DFT results

GeSiC2 (space group R3m), at 15 GPa by r²SCAN -> V/N 10.8 A^3/atom
VTa2 (space group P-3m1) by HSE06 -> computed energy band gap 0.00 eV
InAlO2 (space group Pna21) by r²SCAN -> effective mass of electrons 0.78 m0
CrPdFeNi3 (space group R3m) by r²SCAN (remark: not the ground state) -> net spin moment 1.48 Bohr magnetons per atom